Computed values

Q: What does r²SCAN+rVV10 give for yttrium replacing hafnium paired with a vacancy of oxygen at the 180-degree domain wall on (100) in polar orthorhombic (Pca21) HfO2 (tetragonal mode preserved across the wall, polar layers in registry, q = +1, defect pair at (0.5, 0, 0.5) and (0.25, -0.25, 0.25) in the nonpolar parent cell, 3-fold coordinated O site, one pair per 51 Å² of wall)?
A: The shortest yttrium bond at the most stable domain-wall position is 2.10 Å, the Bader atomic charge of Y in the minimum-energy configuration at the domain wall is 2.22 e, the shortest bond length of Y in the energetically favoured domain is 2.18 Å and the Y Bader charge in the more stable domain is 2.22 e.